Calculated properties

BaAl2GaSi (space group I4mm) by PET-MAD-S 1.6 (machine-learned potential) (remark: doubtful: the cell and its end members may not have kept one structure) => ΔH<sub>mix</sub> relative to BaGa<sub>3</sub>Si (I4mm) and BaAl<sub>3</sub>Si (I4mm) -37.31 meV/atom